- Sc₄AgCu₂Zn (space group R3̄m): r²SCAN unit cell dimension a 4.676 Å, lattice constant c 22.97 Å
- SrY2F8 (space group C2), (001) surface, 10.3 Å film: LDA ionisation energy 8.49 eV
- Sr₉Al₈SnSi₁₈ (space group C2/m), large pair separation: LDA near-Fermi-level density of states (DOS, window half-width ≈ 0.4 eV) 0.234 states/eV per atom
- CsKC₂(010) surface (space group Pnma), 11.7-Å-thick slab: r²SCAN+SOC (remark: doubtful: it includes the strain energy of another functional's geometry) surface energy 0.28 J m⁻²
- ε-HFeO₂(100) surface, 8.3-Å-thick slab: GGA-PBEsol (remark: doubtful) electron affinity 5.55 eV
- AgInGeO4 (space group I-4), (100) surface, 13.5 Å film: LDA ionisation energy 7.24 eV
- ScNi₅Ga₇ (space group C2), neutral Sc antisite on the Ga site (next to 5 Ga, 5 Ni and 2 Sc), 26 atoms per supercell: r²SCAN near-Fermi-level density of states (DOS, window half-width ≈ 0.4 eV) 0.480 states/eV per atom
- Mg₂NbIr (space group F4̄3m): GGA-PBEsol Poisson's ratio νH in the Hill approximation 0.301, longitudinal wave velocity of the polycrystalline aggregate 5.222 km/s, transverse sound velocity vt of the polycrystalline aggregate 2.784 km/s, elastic Debye temperature θD 366.4 K
- Ga₃Al₃P₅As (space group P2), neutral P antisite on the Al site (next to 1 As and 3 P), 24-site supercell, all Δμ = 0 relative to the elemental phases: r²SCAN ΔEf 3.44 eV
- Al₂B₃As₃Sb₂ (space group C2), Ga on the Al site (site 2 of 2), 1-in-10 replacement: LDA near-Fermi-level density of states (DOS, window half-width ≈ 0.4 eV) 0.110 states/eV per atom
- Sn₂Cd₆TeSSe₆ (space group Amm2): GGA-PBEsol average volume per atom 23.5 Å³/atom
- AgBC₄P₄ (space group P4̄3m): HSE average volume per atom 27.8 Å³/atom
- Mg₃La₄Ag (space group P4/mmm): HSE near-Fermi-level density of states (DOS, window half-width ≈ 0.4 eV) 0.830 states/eV per atom
- delafossite CuAlO2 (space group R-3m), Pd substituting for Cu, 1 in 16: r²SCAN net spin magnetic moment per cell 1 μB, largest atomic spin magnetic moment 0.328 μB
- NbVS5 (space group P21/m), sheet, 2 layers: HSE06+D3(BJ) near-Fermi-level density of states (DOS, window half-width ≈ 0.2 eV) 0.177 states/eV per atom
- Sc₂Ni₆B(111) surface (space group Fm3̄m), 8.6-Å-thick slab: GGA-PBEsol surface energy 1.86 J m⁻²